DFT results

Q: What does PBEsol give for trigonal Mg6IrPd2 (space group P-3m1, trigonal)?
A: The E_f is -0.37 eV atom⁻¹.

Q: What does TPSS give for cubic ZrAgCu4 (space group F-43m, cubic) (remark: doubtful: it includes the strain energy of another functional's geometry)?
A: The E_f is -0.16 eV atom⁻¹.

Task: estimate the MS0 result for antiperovskite Ba3SnO (space group Pm-3m, cubic).
Answer: E_f -1.55 eV atom⁻¹

Task: estimate the vdW-DF result for orthorhombic bismuth orthotantalate (BiTaO4) (space group Cmc21, orthorhombic).
Answer: E_f -2.41 eV atom⁻¹

Task: estimate the LDA result for orthorhombic TiNi5 (space group Cmmm, orthorhombic) (remark: doubtful: it includes the strain energy of another functional's geometry).
Answer: E_f -0.33 eV atom⁻¹

Q: What does MS-PBEl give for tetragonal SrCuIn3 (space group I4mm, tetragonal) (remark: doubtful: it includes the strain energy of another functional's geometry)?
A: The E_f is -0.34 eV atom⁻¹.

Q: What does SevenNet-l3i5 (machine-learned potential) give for orthorhombic Cr3WSi8 (space group C222, orthorhombic)?
A: The E_f is -0.33 eV atom⁻¹.

Q: What does r²SCAN give for ZrNiCuSi2 (space group I-4m2)?
A: The E_f is -0.70 eV atom⁻¹.

Q: What does LAK give for rhombohedral Hf2NiGa3 (space group R-3m, rhombohedral)?
A: The E_f is -0.48 eV atom⁻¹.

Task: estimate the MACE-MPA-0+D3(BJ) (machine-learned potential) result for trigonal CsPbInCl6 (space group P312, trigonal).
Answer: E_f -1.56 eV atom⁻¹

Task: estimate the rMS-RPBEl result for tetragonal PbGe3 (space group I-42d, tetragonal) (remark: doubtful: it includes the strain energy of another functional's geometry).
Answer: E_f 0.15 eV atom⁻¹

Q: What does rSCAN give for rhombohedral ZnPtH6 (space group R-3, rhombohedral) (remark: doubtful: it includes the strain energy of another functional's geometry)?
A: The E_f is 0.05 eV atom⁻¹.

Task: estimate the r2SCAN+SOC result for orthorhombic Zn4GaSn (space group Pmmm, orthorhombic).
Answer: E_f 0.16 eV atom⁻¹

Q: What does PBEsol give for tetragonal MgPt2Ga (space group P4/mmm, tetragonal)?
A: The E_f is -0.76 eV atom⁻¹.

Task: estimate the r²SCAN result for MoCoAl2 (space group P4/mmm) (remark: not the ground state; doubtful).
Answer: E_f -0.17 eV atom⁻¹

Task: estimate the HSE06 result for monoclinic Zn4Sn2TeSe5 (space group C2/m, monoclinic).
Answer: E_f -0.44 eV atom⁻¹